Calculated properties

r2SCAN with half a core hole run on amorphous oxide with a metal composition of In:Ga:Zn = 10:1:1, O atom (neighbours In at 2.11 Å (which has 5 O), In at 2.23 Å (6 O), In at 2.25 Å (5 O), In at 2.42 Å (5 O); 2.62 Å from the defect) at an O vacancy (charge 0; the missing O was bonded to 3 In; nearest metals In at 1.8 Å, In at 1.8 Å, In at 3.0 Å, In at 3.2 Å and In at 3.5 Å), broadening of 1 eV, energy axis shifted so the ZnO peak matches experiment (remark: such values missed their lab check; a learned potential made the glass) finished: onset of the O K-edge absorption (where the cross-section reaches 0.25 Mb) = 530.78 eV, centroid of the O K-edge absorption (over 528 to 548 eV) = 537.89 eV, peak energy of the O K-edge absorption (1st of 4 peaks) = 533.1 eV, peak energy of the O K-edge absorption (2nd of 4 peaks) = 535.4 eV, peak energy of the O K-edge absorption (3rd of 4 peaks) = 537.6 eV, peak energy of the O K-edge absorption (4th of 4 peaks) = 544.2 eV
r2SCAN+rVV10 run on cerium-doped HfO2, monoclinic P21/c polymorph, 6.25% cation-site doping, coherent with the (001) plane of the polar phase at -3% biaxial strain, in its own most stable orientation, one SQS supercell (Hf30Ce2O64) (remark: not checked against measurements) finished: shortest edge of the pseudocubic cell = 4.895 Å, middle edge of the pseudocubic cell = 5.094 Å, longest edge of the pseudocubic cell = 5.410 Å
DFT-r2SCAN run on diamond cubic Si, Sn_Si–N_i, charge -1, Cs symmetry, local vibrational mode: the highest of 3 finished: share of the mode's kinetic energy (on the defect's N) = 0.80, share of the mode's kinetic energy (on a Si 1.74 Å from the defect's N) = 0.10, share of the mode's kinetic energy (on a Si 1.76 Å from the defect's N) = 0.06, share of the mode's kinetic energy (on a Si 1.75 Å from the defect's N) = 0.03, angle of the motion from a ⟨110⟩ direction (for the defect's N) = 17 degrees
r2SCAN+rVV10 run on free-standing (010) slab of monoclinic (P21/c) HfO2 with 7 cation layers, uncovered surfaces (remark: not checked against measurements) finished: surface energy (mean of both faces) = 1.82 J/m², energy relative to the bulk monoclinic (P21/c) phase = 428.7 meV per cation, magnitude of the difference between its faces' vacuum levels = 0.00 eV